First-principles data

Compound  Space group  Method  Result
fct FePt  -  r2SCAN  rms thermal displacement of Fe atoms parallel to c at 298 K 0.064 Å; rms displacement of Fe perpendicular to c at 298 K 0.086 Å; rms thermal displacement of Pt atoms parallel to c at 298 K 0.081 Å; rms displacement of Pt perpendicular to c at 298 K 0.060 Å
Ba6Lu2W3O18  R-3m  r2SCAN  rms thermal displacement of O atoms parallel to c at 298 K 0.093 Å; rms displacement of O perpendicular to c at 298 K 0.095 Å
La3Ga5HfO14  P321  r2SCAN  rms thermal displacement of O atoms parallel to c at 298 K 0.090 Å; rms displacement of O perpendicular to c at 298 K 0.104 Å
KV5Se8  Cm  r2SCAN  rms vibrational amplitude of Se in the a direction at 298 K 0.088 Å; b-axis RMS displacement of Se at 298 K 0.086 Å; rms thermal displacement of Se atoms parallel to c at 298 K 0.091 Å
Dy2Co(SO4)2(TeO3)2  P-1  r2SCAN+U  rms vibrational amplitude of Te in the a direction at 298 K 0.078 Å; b-axis RMS displacement of Te at 298 K 0.085 Å; rms thermal displacement of Te atoms parallel to c at 298 K 0.083 Å; rms vibrational amplitude of S in the a direction at 298 K 0.095 Å; b-axis RMS displacement of S at 298 K 0.079 Å; rms thermal displacement of S atoms parallel to c at 298 K 0.080 Å
Nd2O2Te  I4/mmm  r2SCAN  rms thermal displacement of Nd atoms parallel to c at 298 K 0.078 Å; rms displacement of Nd perpendicular to c at 298 K 0.074 Å; rms thermal displacement of O atoms parallel to c at 298 K 0.093 Å; rms displacement of O perpendicular to c at 298 K 0.076 Å; rms thermal displacement of Te atoms parallel to c at 298 K 0.096 Å; rms displacement of Te perpendicular to c at 298 K 0.108 Å
CuAl2Cr3S8  R3m  r2SCAN  rms thermal displacement of Cu atoms parallel to c at 298 K 0.097 Å; rms displacement of Cu perpendicular to c at 298 K 0.096 Å; rms thermal displacement of Al atoms parallel to c at 298 K 0.078 Å; rms displacement of Al perpendicular to c at 298 K 0.082 Å; rms thermal displacement of Cr atoms parallel to c at 298 K 0.073 Å; rms displacement of Cr perpendicular to c at 298 K 0.073 Å
BaAuSF  Cmme  r2SCAN  rms vibrational amplitude of Ba in the a direction at 298 K 0.099 Å; b-axis RMS displacement of Ba at 298 K 0.101 Å; rms thermal displacement of Ba atoms parallel to c at 298 K 0.104 Å; rms vibrational amplitude of Au in the a direction at 298 K 0.118 Å; b-axis RMS displacement of Au at 298 K 0.137 Å; rms thermal displacement of Au atoms parallel to c at 298 K 0.110 Å
ordered Hg0.75Cd0.25Te  Pmn2_1  r2SCAN+rVV10  rms vibrational amplitude of Hg in the a direction at 298 K 0.220 Å; b-axis RMS displacement of Hg at 298 K 0.224 Å; rms thermal displacement of Hg atoms parallel to c at 298 K 0.224 Å; rms vibrational amplitude of Cd in the a direction at 298 K 0.177 Å; b-axis RMS displacement of Cd at 298 K 0.183 Å; rms thermal displacement of Cd atoms parallel to c at 298 K 0.182 Å
Ba4InTaO8  Cmmm  r2SCAN  rms vibrational amplitude of Ta in the a direction at 298 K 0.056 Å; b-axis RMS displacement of Ta at 298 K 0.067 Å; rms thermal displacement of Ta atoms parallel to c at 298 K 0.057 Å; rms vibrational amplitude of O in the a direction at 298 K 0.103 Å; b-axis RMS displacement of O at 298 K 0.094 Å; rms thermal displacement of O atoms parallel to c at 298 K 0.105 Å
Sr3TaAs3O  Pnma  r2SCAN+rVV10  rms vibrational amplitude of Sr in the a direction at 298 K 0.100 Å; b-axis RMS displacement of Sr at 298 K 0.101 Å; rms thermal displacement of Sr atoms parallel to c at 298 K 0.106 Å; rms vibrational amplitude of Ta in the a direction at 298 K 0.079 Å; b-axis RMS displacement of Ta at 298 K 0.082 Å; rms thermal displacement of Ta atoms parallel to c at 298 K 0.083 Å
K4MnBr6  R-3c  r2SCAN+U+rVV10  rms thermal displacement of K atoms parallel to c at 298 K 0.162 Å; rms displacement of K perpendicular to c at 298 K 0.174 Å; rms thermal displacement of Mn atoms parallel to c at 298 K 0.127 Å; rms displacement of Mn perpendicular to c at 298 K 0.132 Å; rms thermal displacement of Br atoms parallel to c at 298 K 0.147 Å; rms displacement of Br perpendicular to c at 298 K 0.151 Å